DFT results

When Rb2TeCl4I2 (space group I4/m, No. 87) is calculated with hybrid DFT (HSE06), the direction-averaged hole mass m_h (harmonic mean) is 1.786 m_0.

When Zn3SSe2 (space group Cc, No. 9) is calculated with DFT-PBEsol, the direction-averaged hole mass m_h (harmonic mean) is 0.266 m_0.